At the LAK + Landauer transport level, the W-decorated Σ13 [-111](431) symmetrical tilt boundary in fcc copper (solute in place of Cu, solute density per area 1.02 nm⁻²) (remark: the same calculation in r2SCAN missed its lab check on pure metals' clean boundaries; may not be converged) shows a specific resistance added to the clean boundary's of 0.262 fΩ m², a specific resistance of 0.409 fΩ m², a mean electron reflection probability of 32.1 % and a Landauer conductance per area of 0.7850 ×10¹⁵ S/m².

According to PBEsol + Landauer transport, C at the Σ3 (112)[1-10] symmetric tilt grain boundary in fcc Ir (interstitial, 2.76 solute atoms per nm²) (remark: the same calculation in r2SCAN missed its lab check on pure metals' clean boundaries; may not be converged) has a specific resistance added to the clean boundary's of -0.024 fΩ m², a specific resistance of 0.539 fΩ m², a mean electron reflection probability of 52.0 % and a Landauer conductance per area of 0.9655 ×10¹⁵ S/m².